DFT results

beta-SbO2, (100) surface, film thickness 8.7 Å by PBEsol+D3(BJ) -> surface energy σ 1.8 J/m^2
t-HfO2, (100) surface, film thickness 9.0 Å by GGA-PBE -> surface energy σ 1.4 J/m^2
Bi2O2Se (I4/mmm), (101) surface, 3.7 Å film by PBE+D4 -> surface energy σ 0.6 J/m^2
Sn2CGe (No. 156), (11-20) surface, film thickness 3.9 Å by GGA-PBEsol (remark: doubtful: it includes the strain energy of another functional's geometry) -> surface energy σ 0.5 J/m^2
Al2PAs (No. 156), (11-20) surface, film thickness 7.9 Å by GGA-PBEsol -> surface energy σ 0.8 J/m^2
α-SnS (Pnma), (110) surface, 7.6 Å film by GGA-PBE -> surface energy σ 0.3 J/m^2
orthorhombic PtSi (No. 62), (001) surface, film thickness 12.0 Å by GGA-PBEsol (remark: doubtful: it includes the strain energy of another functional's geometry) -> surface energy σ 1.9 J/m^2
half-Heusler ScNiSb, (110) surface, film thickness 10.7 Å by GGA-PBEsol -> surface energy σ 1.6 J/m^2
LiCaP (No. 189), (10-10) surface, film thickness 18.0 Å by DFT-LDA (remark: doubtful: it includes the strain energy of another functional's geometry) -> surface energy σ 1.2 J/m^2
C54-TiSi2, (001) surface, film thickness 10.6 Å by PET-OMat-S (machine-learned potential) -> surface energy σ 1.7 J/m^2
CaAlAs (No. 156), (11-20) surface, film thickness 9.9 Å by r²SCAN (remark: doubtful: it includes the strain energy of another functional's geometry) -> surface energy σ 0.8 J/m^2
B1 ScSb, (001) surface, film thickness 17.6 Å by GGA-PBE -> surface energy σ 0.5 J/m^2
TaP2 (No. 12), (100) surface, film thickness 7.7 Å by PET-OMat-S+D3(BJ) (machine-learned potential) -> surface energy σ 2.7 J/m^2
InSn (No. 123), (110) surface, film thickness 11.7 Å by DFT-LDA (remark: doubtful: it includes the strain energy of another functional's geometry) -> surface energy σ 0.6 J/m^2
Na3LiS4 (No. 187), (11-20) surface, film thickness 10.8 Å by GGA-PBEsol -> surface energy σ 0.4 J/m^2
Sn2PbSi (No. 11), (010) surface, film thickness 4.4 Å by GGA-PBEsol -> surface energy σ 0.4 J/m^2
bcc Au, (001) surface, film thickness 14.9 Å by GGA-PBE -> surface energy σ 1.0 J/m^2 [experiment: Au (Fm-3m): mean surface energy 1.41 J/m² (at melting point, in vacuum, zero creep)]
KLaC2O6 (Pmn21), (100) surface, 7.7 Å film by SevenNet-0 (machine-learned potential) -> surface energy σ 0.6 J/m^2
Ag2NiSn (No. 31), (100) surface, film thickness 6.8 Å by vdW-DF-C09 (remark: doubtful: it includes the strain energy of another functional's geometry) -> surface energy σ 1.3 J/m^2
B2Te5 (No. 87), (100) surface, film thickness 3.8 Å by r²SCAN (remark: doubtful: the cell's symmetry or starting geometry may have kept it from a lower structure) -> surface energy σ 0.3 J/m^2
GaAl3O6 (No. 148), (11-20) surface, film thickness 7.3 Å by GGA-PBE (remark: doubtful: it includes the strain energy of another functional's geometry) -> surface energy σ 1.5 J/m^2
Hf2ZrC3 (No. 71), (001) surface, film thickness 14.6 Å by MACE-MPA-0 (machine-learned potential) -> surface energy σ 3.3 J/m^2
Li3PSe4 (No. 121), (100) surface, film thickness 8.9 Å by PET-OMAD-S+D3(BJ) (machine-learned potential) -> surface energy σ 0.7 J/m^2
HfZrCu (No. 107), (100) surface, film thickness 4.7 Å by GGA-PBE (remark: doubtful: it includes the strain energy of another functional's geometry) -> surface energy σ 2.1 J/m^2